DFT results

## WTa5 (P4/mmm, tetragonal)
r2SCAN results
width of hyperbolic range: 0.00 eV
mean interband ε2 from 800 to 2500 nm: 22

## CrTm2S4 (Pca2_1, orthorhombic)
r2SCAN results
mean Bader basin volume (Tm): 14.3 Å³
mean Bader basin volume (Cr): 11.8 Å³
mean Bader basin volume (S): 25.8 Å³

## NbTeSe4 (C2/c, monoclinic)
r2SCAN+rVV10 results
states at the Fermi level: 0.39 per eV per atom

## Al12AuY4 (Im-3m, cubic)
r2SCAN results
mean Bader charge (Y): 1.39 e
mean Bader charge (Au): -2.98 e
mean Bader charge (Al): -0.22 e

## RbH3Cl4 (R-3c)
r2SCAN results
electron effective mass: 0.47 m_e

## RhAgIO6 (P-31c, trigonal)
r2SCAN results
quadrupole coupling size (I): 126 MHz
highest NQR line (I): 37.9 MHz
field gradient Vzz (O): -13.0 ×10²¹ V/m²
field gradient's asymmetry (O): 0.82
quadrupole coupling size (O): 8.03 MHz
highest NQR line (O): 2.19 MHz

## Ni5O8 (C2/m)
r2SCAN+U shifted to the HSE06 gap results
refractive index at long wavelengths: 2.98
electronic permittivity: 8.88
refractive index at 589 nm: 3.58
birefringence at long wavelengths: 0.177
birefringence at 589 nm: 0.396
onset of direct absorption at 1 per μm: 2.34 eV

## In4NiCe (Cmcm, orthorhombic)
r2SCAN results
volume: 22.6 Å³/atom